Simulation summary

When MgGa₅ intermetallic in C2/m is calculated with r2SCAN meta-GGA, the lattice parameter a is 9.804 Å, the unit cell dimension b is 4.030 Å and the unit cell dimension c is 5.825 Å.